Computed values

clean GaN(0001) surface with gallium adatoms in a (2×2) arrangement, neutral Sb atom on N's site, 1.05 nm² surface cell by r2SCAN+rVV10 (remark: a structure isn't fully relaxed; includes a rearrangement of the surface; its electronic state is in doubt) -> net Bader charge on the Sb atom in the second atomic layer -0.41 e